Calculations on WOCl4/Ru(0001), clean surface (coverage 0.99 per nm², reacted: split into WOCl3 (on Ru) and Cl (on Ru), 1 W-Cl bond opened) with r2SCAN+rVV10 yield a shortest interfacial W-Ru bond, adsorbate W to substrate Ru of 2.44 Å, a shortest interfacial Cl-Ru bond, adsorbate Cl to substrate Ru of 2.41 Å and a shortest interfacial O-Ru bond, adsorbate O to substrate Ru of 2.11 Å.